Formula	Symmetry	Case	Theory	Remark	Bulk modulus [GPa]	measured
CuAl3	C2/m	-	PET-OMat-S (machine-learned potential)	-	95	-
Co₁₀Rh₅Ni	Pm	-	PET-OMat-S (machine-learned potential)	-	125	-
WNbC₂	P4/mmm	constrained to the TaNbC₂ lattice	PBEsol	-	304	-
InSb	F4̄3m	constrained to the GaSb lattice	PBEsol	-	100	unstrained InSb (zincblende, F-43m): bulk modulus 47.4 GPa
Zn₂C	Fm3̄m	-	LDA	-	163	-
Ta₂S₅	Pmmn	-	PBE	doubtful: it relaxed to a cell whose proportions differ from the given one's by over 8%	13	-
GeHfO₄	F4̄3m	-	PBEsol	-	102	GeHfO4 (I41/a): bulk modulus 242 GPa
NaLaZr₂O₆	P4/mmm	-	PBE	-	157	-
In2AlSb2As	P3m1	-	PBEsol	-	50	-
Cd₃Zn₃S₅Se	P3m1	-	PET-OMat-S (machine-learned potential)	-	57	-
bcc Li	-	-	PBEsol	-	14	bulk modulus 11.6 GPa (isothermal)
alpha-FeSi₂	-	-	PBE	-	183	bulk modulus 182 GPa (α)